Computed values

1. unsupported ultrathin film of alpha-phase Ga2O3 (corundum, R-3c) consisting of 2 cation layers parallel to (11-20), pristine surface, indexed using lattice parameters 5.0, 5.0 and 13.4 Å: r2SCAN on r2SCAN+rVV10 geometries (remark: not checked against measurements) energy of the crystal that it was cut from relative to the bulk β (C2/m) phase 28.6 meV per cation